Computed values

Cu3NbSSe3 (space group R3m) by r2SCAN (remark: signs depend on the cell's orientation) => second-order NLO tensor element d33 -11.7 pm/V, second-order NLO tensor element d22 10.7 pm/V, second-order NLO tensor element d31 4.14 pm/V
half-Heusler RhSbTh by r2SCAN (remark: signs depend on the cell's orientation) => second-order NLO tensor element d14 -109 pm/V